Simulation summary

compound; case; functional; remark; result
RuAl(110) with 4.0 Cl per nm² on its terrace; etch step *RuCl + *Cl → RuCl2(g) (the Ru is an adatom, and takes Cl from the terrace), 1.00 nm² cell; transition-state theory on r²SCAN+rVV10; "not checked against measurements; its electronic state is in doubt; r2SCAN+rVV10's magnetism here may be an artefact; the products lie above the transition state"; "log10 of the rate coefficient for barrier crossing in s⁻¹ at 25 °C 1.0; log10 of the rate coefficient for barrier crossing in s⁻¹ at 250 °C 6.3; log10 of the rate coefficient for barrier crossing in s⁻¹ at 600 °C 9.2"
hydrogen-terminated silicon (110) with one Si-H bond per top-layer atom; etch step (*Si)(*SiH)2SiF + HF(g) + NH3(g) → (*SiH)2SiF2 + *SiH + NH3(g) (HF breaking the Si-Si back bond, with NH3 as the proton's relay), simulation cell of 1.25 nm²; transition-state theory on HSE06-D3(BJ)//r²SCAN+rVV10 with a ωB97M-V cluster correction; "r2SCAN+rVV10 missed its lab check on barriers; the saddle may be that of another motion; this method's largest rise lies between other states"; "log₁₀ of the surface reaction rate constant k (s⁻¹) from the adsorbed state at 25 °C -7.9; log₁₀ of the surface reaction rate constant k (s⁻¹) from the adsorbed state at 250 °C 0.1; log₁₀ of the surface reaction rate constant k (s⁻¹) from the adsorbed state at 600 °C 4.3"
F/NH-terminated β-Si3N4(0001) (6.0 F/nm², 6.0 NH/nm²); "etch step (*N)SiF3 + HF(g) + H2O(g) → *NH + H2O(g) + SiF4(g) (HF breaking the last Si-N back bond, with H2O as the proton's relay; once the site has reacted with 2 HF), simulation cell of 1.50 nm²"; transition-state theory on RPBE//r²SCAN+rVV10; r2SCAN+rVV10 missed its lab check on barriers; "log₁₀ of the surface reaction rate constant k (s⁻¹) from the adsorbed state at 25 °C -12.2; log₁₀ of the surface reaction rate constant k (s⁻¹) from the adsorbed state at 250 °C -2.5"
germanium (100)-(2×1) surface, dimer dangling bonds each saturated by one H; reaction Ge-H* + SiH2Cl2 → Ge-SiH2Cl* + HCl (ligand exchange on a hydrogen-ended surface), A = 1.28 nm² per surface cell; transition-state theory on rev-vdW-DF2//r²SCAN+rVV10; not checked against measurements; "log10 k (s⁻¹) for barrier crossing from the adsorbed state, 300 °C 0.0; log10 k (s⁻¹) for barrier crossing from the adsorbed state, 400 °C 1.9"
clean InN(0001)-(2×2) surface with In adatoms; "reaction NH3(g) → NH2* + H* (dissociative adsorption; NH2 goes to the In rest atom and H to the In adatom) at an adatom and the nearest rest atom (bare In and bare In), A = 1.30 nm² per surface cell"; transition-state theory on rev-vdW-DF2//r²SCAN+rVV10; "r2SCAN+rVV10 missed its lab check on barriers; the path was followed in a higher electronic state"; "log10 k (s⁻¹) for barrier crossing from the adsorbed state, 400 °C 3.2; log10 k (s⁻¹) for barrier crossing from the adsorbed state, 550 °C 4.9; log10 k (s⁻¹) for barrier crossing from the adsorbed state, 700 °C 6.1"
hydroxylated α-quartz SiO2(0001) with 9.7 geminal silanols per nm²; "etch step (*O)SiF3 + HF(g) + iPrOH(g) → *OH + CH3(CH(CH3)(OH))(g) + SiF4(g) (HF breaking the last Si-O back bond, with iPrOH as the proton's relay; once the site has reacted with 1 HF), surface area of 1.44 nm² per cell"; transition-state theory on RPBE//r²SCAN+rVV10; r2SCAN+rVV10 missed its lab check on barriers; "log10 k (k in s⁻¹) at 25 °C, starting from the adsorbed state -23.3; log10 k (k in s⁻¹) at 250 °C, starting from the adsorbed state -8.7; log10 k (k in s⁻¹) at 600 °C, starting from the adsorbed state -0.9"
otherwise clean AlN(10-10) surface; "reaction OH* + H* → O* + H2(g) (elimination from an adsorbed fragment; the group's H leaves with the other site's H, and its O atom bonds to that site) at two bonded surface atoms (Al-OH and N-H), in-plane supercell area of 1.23 nm²"; transition-state theory on RPBE//r²SCAN+rVV10; "not checked against measurements; its electronic state is in doubt"; "log_10 of the elementary rate constant k in s⁻¹ for passage over the barrier at T = 1100 °C -3.7; log_10 of the elementary rate constant k in s⁻¹ for passage over the barrier at T = 1350 °C -1.2; log_10 of the elementary rate constant k in s⁻¹ for passage over the barrier at T = 1600 °C 0.7"
TiN(111) terminated by a full O layer occupying the next N lattice sites, with one O in three bearing H; reaction O-H* + SiH3(NiPr2) → O-SiH3* + HNiPr2 (first ligand exchange), A = 0.93 nm² per surface cell; transition-state theory on r²SCAN+rVV10; this method missed its lab check on barriers; "log10 k (s⁻¹) for barrier crossing from the adsorbed state, 100 °C 6.5; log10 k (s⁻¹) for barrier crossing from the adsorbed state, 200 °C 7.8; log10 k (s⁻¹) for barrier crossing from the adsorbed state, 300 °C 8.6; log10 k (s⁻¹) for barrier crossing from the adsorbed state, 400 °C 9.2"
hydroxylated hexagonal La2O3(0001), with 10.0 OH per nm²; "reaction O-H* + O-AlMeCl* → (O)2AlCl* + CH4 (later ligand exchange; following O-H* + AlMe2Cl → O-AlMeCl* + CH4; the grafted Al is bonded to one O and one OH of the surface), 1.20 nm² cell"; transition-state theory on ωB97M-V//r²SCAN+rVV10; r2SCAN+rVV10 missed its lab check on barriers; "log10 of the rate coefficient for crossing the barrier, in s⁻¹, at 100 °C -14.3; log10 of the rate coefficient for crossing the barrier, in s⁻¹, at 200 °C -8.5; log10 of the rate coefficient for crossing the barrier, in s⁻¹, at 300 °C -4.8; log10 of the rate coefficient for crossing the barrier, in s⁻¹, at 400 °C -2.1"
otherwise clean AlAs(110) surface; "reaction SiH3* → SiH2* + H* (decomposition of an adsorbed fragment; the group's H moves to a surface Al atom that is two bonds from its site, and its Si atom bonds to a surface As atom that is three or more bonds from its site) at two bonded surface atoms (Al-SiH3 and As-H), in-plane supercell area of 1.36 nm²"; transition-state theory on rev-vdW-DF2//r²SCAN+rVV10; r2SCAN+rVV10 missed its lab check on barriers; "log_10 of the elementary rate constant k in s⁻¹ for passage over the barrier at T = 400 °C 6.2; log_10 of the elementary rate constant k in s⁻¹ for passage over the barrier at T = 550 °C 7.1; log_10 of the elementary rate constant k in s⁻¹ for passage over the barrier at T = 700 °C 7.8"
bare Ta(110); "reaction Me* + H* → CH4 (ligand's removal by adsorbed hydrogen; following CH4 → Me* + H*), 1.23 nm² cell"; transition-state theory on RPBE//r²SCAN+rVV10; not checked against measurements; "log10 of the rate coefficient for crossing the barrier, in s⁻¹, at 100 °C -11.0; log10 of the rate coefficient for crossing the barrier, in s⁻¹, at 200 °C -5.7; log10 of the rate coefficient for crossing the barrier, in s⁻¹, at 300 °C -2.2; log10 of the rate coefficient for crossing the barrier, in s⁻¹, at 400 °C 0.3"
hydroxylated monoclinic HfO2 (-111) with terminal and bridging OH densities of 2.3 and 2.3 nm⁻² respectively; reaction O-H* + SnI4 → O-SnI3* + HI (first ligand exchange), in-plane supercell area of 1.31 nm²; transition-state theory on rev-vdW-DF2//r²SCAN+rVV10; "r2SCAN+rVV10 missed its lab check on barriers; the products lie above the transition state"; "log₁₀ of the barrier-crossing rate constant (s⁻¹) from an intermediate at 100 °C 3.1; log₁₀ of the barrier-crossing rate constant (s⁻¹) from an intermediate at 200 °C 5.4; log₁₀ of the barrier-crossing rate constant (s⁻¹) from an intermediate at 300 °C 6.8; log₁₀ of the barrier-crossing rate constant (s⁻¹) from an intermediate at 400 °C 7.9"
(100) surface of Si0.5Ge0.5 whose dimers each carry OH on silicon and H on germanium, on alternate sides of the row; etch step (*Ge)2(*GeH)Si(OH) + HF(g) + HF(g) → (*Ge)2(*GeH)SiF + HF(g) + H2O(g) (HF replacing OH, with a second HF as the proton's relay), fourfold-coordinated Si, initially 1.66 Å from O and 2.39/2.39/2.46 Å from its Ge neighbors, 1.66 Å bond dissociates, 1.22 nm² simulation cell; transition-state theory on HSE06-D3(BJ)//r²SCAN+rVV10; "r2SCAN+rVV10 missed its lab check on barriers; one random arrangement of the alloy"; "log₁₀ of the surface reaction rate constant k (s⁻¹) from the adsorbed state at 25 °C -5.7; log₁₀ of the surface reaction rate constant k (s⁻¹) from the adsorbed state at 250 °C 1.9; log₁₀ of the surface reaction rate constant k (s⁻¹) from the adsorbed state at 600 °C 5.9"
otherwise clean adatom-terminated Ge(111)(2×2); reaction F* + H* → HF(g) (recombinative desorption) at an adatom and the nearest rest atom (Ge-F and Sn-H), A = 1.66 nm² per surface cell; transition-state theory on RPBE//r²SCAN+rVV10; r2SCAN+rVV10 missed its lab check on barriers; "log10 of the rate coefficient for crossing the barrier, in s⁻¹, at 300 °C 3.8; log10 of the rate coefficient for crossing the barrier, in s⁻¹, at 400 °C 5.2; log10 of the rate coefficient for crossing the barrier, in s⁻¹, at 500 °C 6.2"
hydroxylated bixbyite In2O3(111) with 3.4 bridging OH/nm²; "reaction O-H* + O-GaEt2* → (O)2GaEt* + C2H6 (later ligand exchange; following O-H* + GaEt3 → O-GaEt2* + C2H6; the grafted Ga is bonded to one O and one OH of the surface), A = 1.78 nm² per surface cell"; transition-state theory on RPBE//r²SCAN+rVV10; "r2SCAN+rVV10 missed its lab check on barriers; a lower path may exist"; "log10 of the rate coefficient for crossing the barrier, in s⁻¹, at 100 °C -5.0; log10 of the rate coefficient for crossing the barrier, in s⁻¹, at 200 °C -1.0; log10 of the rate coefficient for crossing the barrier, in s⁻¹, at 300 °C 1.5; log10 of the rate coefficient for crossing the barrier, in s⁻¹, at 400 °C 3.3"
clean β2(2×4) reconstruction of GaAs(001); reaction Sb(CH3)3(g) → Sb(CH3)2* + CH3* (dissociative adsorption) at the two atoms of one dimer (bare As and bare As), outermost-layer dimer, 2.55 nm² slab cell; transition-state theory on HSE06-D3(BJ)//r²SCAN+rVV10; "r2SCAN+rVV10 missed its lab check on barriers; a higher saddle may lie on the way; the adsorbed state is at another site"; "log10 k (s⁻¹) for barrier crossing from the adsorbed state, 400 °C -11.6; log10 k (s⁻¹) for barrier crossing from the adsorbed state, 550 °C -7.2; log10 k (s⁻¹) for barrier crossing from the adsorbed state, 700 °C -4.0"
4H-SiC(000-1), otherwise H-terminated; reaction PH3(g) → PH2* + H* (dissociative adsorption) at two neighbouring top atoms (bare C and bare C), A = 0.98 nm² per surface cell; transition-state theory on ωB97M-V//r²SCAN+rVV10; "r2SCAN+rVV10 missed its lab check on barriers; a spin crossing wasn't calculated"; "log10 k (s⁻¹) for barrier crossing from the adsorbed state, 1100 °C 12.3; log10 k (s⁻¹) for barrier crossing from the adsorbed state, 1350 °C 12.3; log10 k (s⁻¹) for barrier crossing from the adsorbed state, 1600 °C 12.3"
bare bixbyite Y2O3(111); "etch step *OH + *OH → *O + H2O(g) (H2O forming from OH and a neighbouring OH; once the site has reacted with 2 HCl), 1.94 nm² cell"; transition-state theory on RPBE//r²SCAN+rVV10; "not checked against measurements; the initial surface may have a lower form; the products lie above the transition state; the saddle may be that of another motion"; "log10 rate constant for passage through the transition state (s⁻¹, T = 25 °C) -19.9; log10 rate constant for passage through the transition state (s⁻¹, T = 250 °C) -5.5; log10 rate constant for passage through the transition state (s⁻¹, T = 600 °C) 2.0"
bare Al(111); "reaction NH2* → NH* + H* (ligand's decomposition on a metal; following NH3 → NH2* + H), 1.10 nm² cell"; transition-state theory on RPBE//r²SCAN+rVV10; not checked against measurements; "log10 of the rate coefficient for crossing the barrier, in s⁻¹, at 100 °C -2.0; log10 of the rate coefficient for crossing the barrier, in s⁻¹, at 200 °C 1.2; log10 of the rate coefficient for crossing the barrier, in s⁻¹, at 300 °C 3.3; log10 of the rate coefficient for crossing the barrier, in s⁻¹, at 400 °C 4.8"
bare Cu(100) surface; reaction MoCl5 → MoCl4* + Cl* (dissociative adsorption), A = 1.01 nm² per surface cell; transition-state theory on RPBE//r²SCAN+rVV10; "r2SCAN+rVV10 missed its lab check on barriers; the saddle may be that of another motion"; "log10 k (s⁻¹) for barrier crossing from the adsorbed state, 100 °C 10.3; log10 k (s⁻¹) for barrier crossing from the adsorbed state, 200 °C 10.9; log10 k (s⁻¹) for barrier crossing from the adsorbed state, 300 °C 11.2; log10 k (s⁻¹) for barrier crossing from the adsorbed state, 400 °C 11.5"
otherwise clean GaP(110) surface; "reaction C2H5* → H* + C2H4(g) (β-hydride elimination; the group's β H atom goes to a surface P atom that is bonded to its site) at two bonded surface atoms (Ga-C2H5 and bare P), A = 1.25 nm² per surface cell"; transition-state theory on HSE06-D3(BJ)//r²SCAN+rVV10; not checked against measurements; "log10 of the rate coefficient for crossing the barrier, in s⁻¹, at 400 °C 4.9; log10 of the rate coefficient for crossing the barrier, in s⁻¹, at 550 °C 6.3; log10 of the rate coefficient for crossing the barrier, in s⁻¹, at 700 °C 7.3"
bare Nb(110) surface; reaction CoCp(CO)2 → Co(C5H5)(CO)* + CO* (dissociative adsorption), A = 1.23 nm² per surface cell; transition-state theory on r²SCAN+rVV10; "this method missed its lab check on barriers; a higher saddle may lie on the way"; "log10 k (s⁻¹) for barrier crossing from the adsorbed state, 100 °C 4.8; log10 k (s⁻¹) for barrier crossing from the adsorbed state, 200 °C 6.6; log10 k (s⁻¹) for barrier crossing from the adsorbed state, 300 °C 7.7; log10 k (s⁻¹) for barrier crossing from the adsorbed state, 400 °C 8.5"
hydroxylated α-Al2O3(0001), with 15.3 bridging OH per nm²; "reaction O-Si(OEt)3* + H2O → O-Si(OH)(OEt)2* + EtOH (co-reactant's ligand exchange; following O-H* + Si(OEt)4 → O-Si(OEt)3* + EtOH; the grafted Si is bonded to one O of the surface), 1.37 nm² cell"; transition-state theory on r²SCAN+rVV10; this method missed its lab check on barriers; "log10 k for the surface reaction of the adsorbed reactant (k in s⁻¹, 300 °C) -2.4; log10 k for the surface reaction of the adsorbed reactant (k in s⁻¹, 400 °C) -0.4"
InAs(111)B-2×2 free of foreign adsorbates; reaction Ga(C2H5)3(g) → Ga(C2H5)2* + C2H5* (dissociative adsorption) at two atoms of one trimer (bare As and bare As), A = 1.92 nm² per surface cell; transition-state theory on HSE06-D3(BJ)//r²SCAN+rVV10; r2SCAN+rVV10 missed its lab check on barriers; "log10 k (s⁻¹) for barrier crossing from the adsorbed state, 400 °C 0.4; log10 k (s⁻¹) for barrier crossing from the adsorbed state, 550 °C 2.6; log10 k (s⁻¹) for barrier crossing from the adsorbed state, 700 °C 4.1"
clean (010) facet of β-Ga2O3; ligand transfer O* + BF3 → O-BF2* + F*, which hands F to a top Ga atom (originally bonded to 3 O), surface area of 1.37 nm² per cell; transition-state theory on ωB97M-V//r²SCAN+rVV10; "not checked against measurements; the surface is metastable, as it has a lower form"; "log10 k (k in s⁻¹) at 150 °C, starting from the adsorbed state 10.8; log10 k (k in s⁻¹) at 250 °C, starting from the adsorbed state 11.3; log10 k (k in s⁻¹) at 350 °C, starting from the adsorbed state 11.6"
LaF3(0001) facet; ligand transfer F* + TiBr4 → Br* + TiFBr3, which hands Br to a top La atom (originally bonded to 9 F), surface area of 1.33 nm² per cell; transition-state theory on ωB97M-V//r²SCAN+rVV10; "r2SCAN+rVV10 missed its lab check on barriers; a higher saddle may lie on the way; other bonds change too; the products lie above the transition state; the saddle may be that of another motion"; "log10 k (k in s⁻¹) at 150 °C, starting from the adsorbed state 8.5; log10 k (k in s⁻¹) at 250 °C, starting from the adsorbed state 9.2; log10 k (k in s⁻¹) at 350 °C, starting from the adsorbed state 9.7"
non-crystalline Si2N2O with functional groups at areal densities of 1.7 nm⁻² (NH2), 3.4 nm⁻² (OH) and 3.4 nm⁻² (NH); etch step (*NH)2(*O)SiF + HF(g) + NH3(g) → (*NH)2SiF2 + *OH + NH3(g) (HF breaking the Si-O back bond, with NH3 as the proton's relay), site: Si, initial bonds (Å): F 1.59, O 1.64, N 1.69, N 1.71, bond broken: 1.64 Å, cell area: 1.18 nm²; transition-state theory on rev-vdW-DF2//r²SCAN+rVV10; "r2SCAN+rVV10 missed its lab check on barriers; a proton is already shared or passed in the adsorbed state; its edge-sharing tetrahedra may be unusually reactive; one patch of a glass that a learned potential made; one site of one small amorphous model; the surface is metastable, as it has a lower form"; "log₁₀ of the surface reaction rate constant k (s⁻¹) from the adsorbed state at 25 °C -9.4; log₁₀ of the surface reaction rate constant k (s⁻¹) from the adsorbed state at 250 °C -0.3; log₁₀ of the surface reaction rate constant k (s⁻¹) from the adsorbed state at 600 °C 4.5"
uncovered InP (110) crystal face; etch step HF(g) → F (on 1 In) + H (on 1 P) (HF splitting its H-F bond, starting over In and P), simulation cell of 1.47 nm²; transition-state theory on r²SCAN+rVV10; not checked against measurements; "log₁₀ of the surface reaction rate constant k (s⁻¹) from the adsorbed state at 25 °C 9.9; log₁₀ of the surface reaction rate constant k (s⁻¹) from the adsorbed state at 250 °C 10.9; log₁₀ of the surface reaction rate constant k (s⁻¹) from the adsorbed state at 600 °C 11.4"
GaN(0001), with three Cl for every four top Ga atoms; ligand transfer Cl* + Hacac → acac* + HCl, which hands acac to a top Ga atom (originally bonded to 3 N and 2 Cl), 1.05 nm² cell; transition-state theory on r²SCAN+rVV10; "this method missed its lab check on barriers; a higher saddle may lie on the way; other bonds change too; the polar slab has an unscreened field"; "log10 k (k in s⁻¹) at 150 °C, starting from the adsorbed state 2.9; log10 k (k in s⁻¹) at 250 °C, starting from the adsorbed state 4.7; log10 k (k in s⁻¹) at 350 °C, starting from the adsorbed state 5.9"
ZnF2(110) with one added ZnF2 unit; ligand transfer F* + SiCl4 → Cl* + SiFCl3, which hands Cl to the added Zn atom (originally bonded to 5 F), surface area of 1.65 nm² per cell; transition-state theory on r²SCAN+rVV10; "this method missed its lab check on barriers; a barrierless path may exist; the products lie above the transition state"; "log10 k (k in s⁻¹) at 150 °C, starting from the adsorbed state 10.0; log10 k (k in s⁻¹) at 250 °C, starting from the adsorbed state 10.4; log10 k (k in s⁻¹) at 350 °C, starting from the adsorbed state 10.7"